First-principles data

According to r²SCAN+rVV10, polar o-HfO$_2$ with 12.5% of the cations replaced by Ti (zero stress, one Hf$_{28}$Ti$_4$O$_{64}$ SQS supercell, coherent switching path through the t-phase) (remark: the tetragonal structure is distorted) has a mean travel of the anions relative to the cations of 0.566 Å and an effective charge of an anion over its travel of -1.96 e.
At the r²SCAN+rVV10 level, polar orthorhombic Hf$_{0.5}$Zr$_{0.5}$O$_2$ (space group Pca2_1) with 3.12% of the cations replaced by Lu and 3.12% by Ta (stress-free cell, one SQS of composition Hf$_{15}$Zr$_{15}$LuTaO$_{64}$, uniform +P to -P reversal, polar ↔ spacer layers) shows a mean travel of the anions relative to the cations of 0.572 Å and an effective charge of an anion over its travel of -1.96 e.
At the r²SCAN+rVV10 level, the polar Pca2₁ phase of Hf$_{0.5}$Zr$_{0.5}$O$_2$ with 3.12 cat.% Mg and compensating vacancies on 1.56% of O sites ((001) thin film, in-plane biaxial strain -3%, one Zr$_{16}$Hf$_{15}$MgO$_{63}$ quasirandom supercell, homogeneous ferroelectric switching along the Pbcm path in which O²⁻ penetrates the cation planes) shows a mean travel of the anions relative to the cations of 0.685 Å and an effective charge of an anion over its travel of -1.92 e.
At the r²SCAN+rVV10 level, polar orthorhombic (Pca21) HfO2 with Sc on 6.25% of the cation sites and Nb on 6.25% of the cation sites (stress-free, one quasi-random Hf28Sc2Nb2O64 cell, uniform polarization reversal with oxygen crossing the cation planes, through Pbcm) shows a mean travel of the anions relative to the cations of 0.688 Å and an effective charge of an anion over its travel of -2.03 e.
According to r²SCAN+rVV10, polar o-ZrO$_2$ with 6.25% of the cations replaced by Ge (ε = -1% (biaxial), (111) film, Zr$_{30}$Ge$_2$O$_{64}$ SQS supercell, uniform P reversal, spacer and polar layers trading places) has a mean travel of the anions relative to the cations of 0.488 Å and an effective charge of an anion over its travel of -1.94 e.
At the r²SCAN+rVV10 level, the polar Pca2₁ phase of ZrO$_2$ with 3.12 cat.% Co and compensating vacancies on 1.56% of O sites (zero stress, one Zr$_{31}$CoO$_{63}$ SQS supercell, coherent switching path through the t-phase) shows a mean travel of the anions relative to the cations of 0.537 Å and an effective charge of an anion over its travel of -1.97 e.
According to r²SCAN+rVV10, the polar Pca2₁ phase of HfO$_2$ with 3.12 cat.% Sr and compensating vacancies on 1.56% of O sites (ε = 0% (biaxial), (001) film, Hf$_{31}$SrO$_{63}$ SQS supercell, uniform P reversal, spacer and polar layers trading places) has a mean travel of the anions relative to the cations of 0.539 Å and an effective charge of an anion over its travel of -1.95 e.
According to r²SCAN+rVV10, lanthanum-doped wurtzite AlN (8.33% of cation sites) (film orientation (0001), biaxial strain -2%, one Al$_{44}$La$_4$N$_{48}$ SQS, switching path: uniform, via layered hexagonal) has a mean travel of the anions relative to the cations of 1.264 Å and an effective charge of an anion over its travel of -2.92 e.
According to r²SCAN+rVV10, polar orthorhombic (Pca21) HfO2 with Al on 12.5% of the cation sites and compensating vacancies on 3.12% of the O sites, with the dopants filling adjacent cation planes in turn, normal to the polar phase's a axis (stress-free, Hf28Al4O62 cell, uniform polarization reversal with the polar and spacer layers swapping roles) has a mean travel of the anions relative to the cations of 0.412 Å and an effective charge of an anion over its travel of -1.94 e.
According to r²SCAN+rVV10, polar o-Hf$_{0.5}$Zr$_{0.5}$O$_2$ with 6.25% of the cations replaced by Ce ((001) thin film, in-plane biaxial strain +2%, one Hf$_{15}$Zr$_{15}$Ce$_2$O$_{64}$ quasirandom supercell, homogeneous ferroelectric switching along the Pbcm path in which O²⁻ penetrates the cation planes) has a mean travel of the anions relative to the cations of 0.745 Å and an effective charge of an anion over its travel of -2.10 e.
At the r²SCAN+rVV10 level, the polar Pca2₁ phase of Hf$_{0.5}$Zr$_{0.5}$O$_2$ with 6.25 cat.% Gd and compensating vacancies on 1.56% of O sites ((111) film, +3% biaxial strain, Hf$_{15}$Zr$_{15}$Gd$_2$O$_{63}$ SQS cell, homogeneous polarization switching via the tetragonal phase) shows a mean travel of the anions relative to the cations of 0.430 Å and an effective charge of an anion over its travel of -1.93 e.
At the r²SCAN+rVV10 level, indium-doped wurtzite AlN (8.33% of cation sites) (film orientation (0001), biaxial strain 0%, one Al$_{44}$In$_4$N$_{48}$ SQS, switching path: uniform, via layered hexagonal) shows a mean travel of the anions relative to the cations of 1.196 Å and an effective charge of an anion over its travel of -2.97 e.
At the r²SCAN+rVV10 level, polar o-Hf$_{0.5}$Zr$_{0.5}$O$_2$ with 6.25% of the cations replaced by Ti ((111) thin film, in-plane biaxial strain -1%, one Hf$_{15}$Zr$_{15}$Ti$_2$O$_{64}$ quasirandom supercell, homogeneous ferroelectric switching along the Pbcm path in which O²⁻ penetrates the cation planes) shows a mean travel of the anions relative to the cations of 0.675 Å and an effective charge of an anion over its travel of -2.03 e.
According to r²SCAN+rVV10, the polar Pca2₁ phase of HfO$_2$ with 6.25 cat.% Al and compensating vacancies on 1.56% of O sites ((001) film, -2% biaxial strain, Hf$_{30}$Al$_2$O$_{63}$ SQS cell, homogeneous polarization switching via the tetragonal phase) has a mean travel of the anions relative to the cations of 0.518 Å and an effective charge of an anion over its travel of -2.03 e.
According to r²SCAN+rVV10, Pca21-phase Hf$_{0.5}$Zr$_{0.5}$O$_2$ doped with 6.25% Y and 6.25% Ga (cation-site basis) and containing 3.12% compensating O vacancies (O-site basis) (stress-free cell, one SQS of composition Hf$_{14}$Zr$_{14}$Y$_2$Ga$_2$O$_{62}$, uniform +P to -P reversal, polar ↔ spacer layers) has a mean travel of the anions relative to the cations of 0.430 Å and an effective charge of an anion over its travel of -1.96 e.
At the r²SCAN+rVV10 level, polar orthorhombic (Pca21) HfO2 with Sc on 3.12% of the cation sites and F on 1.56% of the anion sites (stress-free, one quasi-random Hf31ScO63F cell, uniform polarization reversal with oxygen crossing the cation planes, through Pbcm) shows a mean travel of the anions relative to the cations of 0.692 Å and an effective charge of an anion over its travel of -2.01 e.